## Re in #194, [21̄1̄0] tensile deformation with full transverse and shear relaxation
DFT (r2SCAN) results
remark: in r2SCAN the structure is unstable, or nearly so, even before it's strained; the structure may change to another form before the highest stress
length of the most stretched Re–Re bond at 15.6% tensile strain: 3.187 angstrom
length of the most stretched Re–Re bond at 16.2% tensile strain: 3.204 angstrom
length of the most stretched Re–Re bond at 17.5% tensile strain: 3.239 angstrom